Compound & Space group & Functional & DOS near E$_F$ (about ±0.4 eV) [states/eV per atom] \\
\hline
NbRu$_2$Zr$_3$N$_6$ & P3m1, No. 156 & r²SCAN+SOC & 0.232 \\
Ti$_2$Ba$_3$S$_7$ & I4/mmm, No. 139 & optB88-vdW & 0.244 \\
SrAgAl2Si & Imm2 & HSE06 & 0.190 \\
TaHf$_3$S$_6$Se$_2$ & C2/m, No. 12 & optB88-vdW & 0.348 \\